crystal	system	theory	remark	result
free pair of neutral technetium and palladium atoms	for the lowest-energy unrestricted determinant found	scalar-relativistic LDA	unlike r2SCAN's	number of unpaired electrons (nα − nβ) at r = 1 Å 1; number of unpaired electrons (nα − nβ) at r = 1.6 Å 1
free pair of neutral boron and krypton atoms	for the lowest-energy unrestricted determinant found	scalar-relativistic Hartree-Fock	unlike r2SCAN's	number of unpaired electrons (nα − nβ) at r = 0.8 Å 3; number of unpaired electrons (nα − nβ) at r = 1.3 Å 3; number of unpaired electrons (nα − nβ) at r = 1.4 Å 3; number of unpaired electrons (nα − nβ) at r = 1.5 Å 3; number of unpaired electrons (nα − nβ) at r = 1.6 Å 3
free pair of neutral helium and cadmium atoms	for the lowest-energy unrestricted determinant found	scalar-relativistic r²SCAN	-	number of unpaired electrons (nα − nβ) at r = 0.3 Å 2; number of unpaired electrons (nα − nβ) at r = 0.35 Å 0.00; number of unpaired electrons (nα − nβ) at r = 0.4 Å 0.00; number of unpaired electrons (nα − nβ) at r = 0.45 Å 0.00; number of unpaired electrons (nα − nβ) at r = 0.5 Å 0.00; number of unpaired electrons (nα − nβ) at r = 0.6 Å 0.00
free pair of neutral fluorine and copper atoms	for the lowest-energy unrestricted determinant found	scalar-relativistic r²SCAN	-	number of unpaired electrons (nα − nβ) at r = 1 Å 0.00; number of unpaired electrons (nα − nβ) at r = 1.1 Å 0.00; number of unpaired electrons (nα − nβ) at r = 1.2 Å 0.00; number of unpaired electrons (nα − nβ) at r = 1.3 Å 0.00; number of unpaired electrons (nα − nβ) at r = 1.4 Å 0.00; number of unpaired electrons (nα − nβ) at r = 1.5 Å 0.00
free pair of neutral nitrogen and iridium atoms	for the lowest-energy unrestricted determinant found	scalar-relativistic r²SCAN	-	number of unpaired electrons (nα − nβ) at r = 0.2 Å 2; number of unpaired electrons (nα − nβ) at r = 0.25 Å 2; number of unpaired electrons (nα − nβ) at r = 0.3 Å 2; number of unpaired electrons (nα − nβ) at r = 0.35 Å 2; number of unpaired electrons (nα − nβ) at r = 0.4 Å 2; number of unpaired electrons (nα − nβ) at r = 0.45 Å 2
free pair of neutral aluminum and chromium atoms	for the lowest-energy unrestricted determinant found	scalar-relativistic r²SCAN	-	number of unpaired electrons (nα − nβ) at r = 0.5 Å 1; number of unpaired electrons (nα − nβ) at r = 0.6 Å 1; number of unpaired electrons (nα − nβ) at r = 0.9 Å 3; number of unpaired electrons (nα − nβ) at r = 1 Å 3; number of unpaired electrons (nα − nβ) at r = 1.1 Å 3; number of unpaired electrons (nα − nβ) at r = 1.2 Å 3
an isolated pair of neutral Ar and Ca atoms	lowest electronic state found, spin-unrestricted	scalar-relativistic r²SCAN	-	number of unpaired electrons (nα − nβ) at r = 0.8 Å 4; number of unpaired electrons (nα − nβ) at r = 0.9 Å 4; number of unpaired electrons (nα − nβ) at r = 1.1 Å 2; number of unpaired electrons (nα − nβ) at r = 1.2 Å 0.00; number of unpaired electrons (nα − nβ) at r = 1.3 Å 0.00; number of unpaired electrons (nα − nβ) at r = 1.4 Å 0.00
free pair of neutral silver and indium atoms	for the lowest-energy unrestricted determinant found	scalar-relativistic ωB97M-V	unlike r2SCAN's	number of unpaired electrons (nα − nβ) at r = 0.6 Å 2
free pair of neutral titanium and iodine atoms	for the lowest-energy unrestricted determinant found	scalar-relativistic r²SCAN	-	number of unpaired electrons (nα − nβ) at r = 1.5 Å 3; number of unpaired electrons (nα − nβ) at r = 1.6 Å 1; number of unpaired electrons (nα − nβ) at r = 1.8 Å 1; number of unpaired electrons (nα − nβ) at r = 2 Å 3; number of unpaired electrons (nα − nβ) at r = 2.2 Å 3; number of unpaired electrons (nα − nβ) at r = 2.4 Å 3
free pair of neutral phosphorus and nickel atoms	for the lowest-energy unrestricted determinant found	scalar-relativistic MP2	unlike r2SCAN's	number of unpaired electrons (nα − nβ) at r = 0.35 Å 3; number of unpaired electrons (nα − nβ) at r = 0.8 Å 1
an isolated pair of neutral Ni and Nb atoms	lowest electronic state found, spin-unrestricted	scalar-relativistic Hartree-Fock	unlike r2SCAN's	number of unpaired electrons (nα − nβ) at r = 1.1 Å 5
free pair of neutral titanium and zirconium atoms	for the lowest-energy unrestricted determinant found	scalar-relativistic r²SCAN	-	number of unpaired electrons (nα − nβ) at r = 0.6 Å 0.00; number of unpaired electrons (nα − nβ) at r = 0.7 Å 0.00; number of unpaired electrons (nα − nβ) at r = 0.8 Å 0.00; number of unpaired electrons (nα − nβ) at r = 0.9 Å 0.00; number of unpaired electrons (nα − nβ) at r = 1 Å 2; number of unpaired electrons (nα − nβ) at r = 1.1 Å 2
free pair of neutral magnesium and nickel atoms	for the lowest-energy unrestricted determinant found	scalar-relativistic r²SCAN	spin-contaminated, so the true ground state's may differ	number of unpaired electrons (nα − nβ) at r = 1 Å 0.00; number of unpaired electrons (nα − nβ) at r = 1.1 Å 0.00; number of unpaired electrons (nα − nβ) at r = 1.2 Å 0.00
free pair of neutral manganese and tungsten atoms	for the lowest-energy unrestricted determinant found	scalar-relativistic r²SCAN	-	number of unpaired electrons (nα − nβ) at r = 0.3 Å 5; number of unpaired electrons (nα − nβ) at r = 0.35 Å 5; number of unpaired electrons (nα − nβ) at r = 0.4 Å 3; number of unpaired electrons (nα − nβ) at r = 0.45 Å 3; number of unpaired electrons (nα − nβ) at r = 0.5 Å 3; number of unpaired electrons (nα − nβ) at r = 0.6 Å 3
an isolated pair of neutral Zn and Tc atoms	lowest electronic state found, spin-unrestricted	scalar-relativistic r²SCAN	-	number of unpaired electrons (nα − nβ) at r = 0.7 Å 1; number of unpaired electrons (nα − nβ) at r = 0.8 Å 1; number of unpaired electrons (nα − nβ) at r = 0.9 Å 1; number of unpaired electrons (nα − nβ) at r = 1 Å 1; number of unpaired electrons (nα − nβ) at r = 1.1 Å 1; number of unpaired electrons (nα − nβ) at r = 1.2 Å 1
free pair of neutral nitrogen and lutetium atoms	for the lowest-energy unrestricted determinant found	scalar-relativistic r²SCAN	spin-contaminated, so the true ground state's may differ	number of unpaired electrons (nα − nβ) at r = 1 Å 0.00; number of unpaired electrons (nα − nβ) at r = 1.1 Å 0.00; number of unpaired electrons (nα − nβ) at r = 1.2 Å 0.00; number of unpaired electrons (nα − nβ) at r = 1.5 Å 0.00; number of unpaired electrons (nα − nβ) at r = 1.6 Å 0.00
free pair of neutral zinc and strontium atoms	for the lowest-energy unrestricted determinant found	scalar-relativistic r²SCAN	-	number of unpaired electrons (nα − nβ) at r = 2 Å 2; number of unpaired electrons (nα − nβ) at r = 2.2 Å 2; number of unpaired electrons (nα − nβ) at r = 2.4 Å 2; number of unpaired electrons (nα − nβ) at r = 2.6 Å 2; number of unpaired electrons (nα − nβ) at r = 2.8 Å 0.00; number of unpaired electrons (nα − nβ) at r = 3 Å 0.00
an isolated pair of neutral Br and Pb atoms	lowest electronic state found, spin-unrestricted	scalar-relativistic ωB97M-V	unlike r2SCAN's	number of unpaired electrons (nα − nβ) at r = 0.7 Å 1
free pair of neutral copper and zirconium atoms	for the lowest-energy unrestricted determinant found	scalar-relativistic r²SCAN	-	number of unpaired electrons (nα − nβ) at r = 1.2 Å 3; number of unpaired electrons (nα − nβ) at r = 1.3 Å 3; number of unpaired electrons (nα − nβ) at r = 1.4 Å 3; number of unpaired electrons (nα − nβ) at r = 1.5 Å 3; number of unpaired electrons (nα − nβ) at r = 1.6 Å 3; number of unpaired electrons (nα − nβ) at r = 1.8 Å 3
an isolated pair of neutral Sn and Pt atoms	lowest electronic state found, spin-unrestricted	scalar-relativistic MP2	unlike r2SCAN's	number of unpaired electrons (nα − nβ) at r = 1.4 Å 0.00
Ge + Ge system (two neutral atoms in free space)	for the lowest-energy unrestricted determinant found	scalar-relativistic r²SCAN	-	number of unpaired electrons (nα − nβ) at r = 2 Å 2
free pair of neutral calcium and tantalum atoms	for the lowest-energy unrestricted determinant found	scalar-relativistic MP2	unlike r2SCAN's	number of unpaired electrons (nα − nβ) at r = 1.6 Å 1; number of unpaired electrons (nα − nβ) at r = 1.8 Å 1; number of unpaired electrons (nα − nβ) at r = 2 Å 1
free pair of neutral beryllium and silicon atoms	for the lowest-energy unrestricted determinant found	scalar-relativistic LDA	unlike r2SCAN's	number of unpaired electrons (nα − nβ) at r = 1.2 Å 0.00
free pair of neutral potassium and rubidium atoms	for the lowest-energy unrestricted determinant found	scalar-relativistic r²SCAN	-	number of unpaired electrons (nα − nβ) at r = 0.6 Å 0.00; number of unpaired electrons (nα − nβ) at r = 0.7 Å 0.00; number of unpaired electrons (nα − nβ) at r = 0.8 Å 0.00; number of unpaired electrons (nα − nβ) at r = 0.9 Å 0.00; number of unpaired electrons (nα − nβ) at r = 1 Å 4; number of unpaired electrons (nα − nβ) at r = 1.1 Å 4